DFT results

1. amorphous HfO2 bearing 6.7 fluorine atoms per square nanometer, surface Hf atom (bonded to 4 O and 2 F; 3.4 Å below the surface's top heavy atom): r²SCAN ΔSCF on r²SCAN+rVV10 geometries (remark: its lab check passed, but had no case like this; one small patch, and a learned potential made the glass; the surface is metastable, as it has a lower form; less sure for a transition metal in a compound) Hf 4f7/2 CLS relative to the substrate component 0.88 eV, initial-state contribution to the Hf 4f7/2 core-level shift relative to the substrate peak 0.68 eV, final-state component of the Hf 4f7/2 CLS (referenced to the substrate line) 0.20 eV